formula & symmetry & functional & calculated Eg^dir [eV] \\
\hline
Sr4SnO5 & I4/mmm & DFT (r2SCAN) & 2.10 \\